Computed values

## ordered Al0.5Ga0.5As (Cm, No. 8), point defect Ga_{As}^{×} (site 2 of 4), 32-atom cell
r2SCAN results
remark: doubtful
net spin moment of the cell: 0.145 μB
largest spin moment on one atom: 0.018 μB

## ordered GaP0.5Sb0.5 (Pmc21, No. 26)
PBE results
energy of formation: -0.24 eV/atom